Calculated properties

At the PBEsol+U level, a platinum dopant on a zinc site (Pt$_\text{Zn}$) in ilmenite-type ZnSiO$_{3}$ (R-3) (25% Pt) shows a total magnetization of the cell of 2 μB and a largest local magnetic moment (spin contribution) of 1.093 μB.

According to DFT (PBEsol), a chromium dopant on a bismuth site (Cr$_\text{Bi}$) in monoclinic TaBiBa$_{2}$O$_{6}$ (C2/m) (1 in 4) has a total magnetization of the cell of 3 μB and a largest local magnetic moment (spin contribution) of 2.463 μB.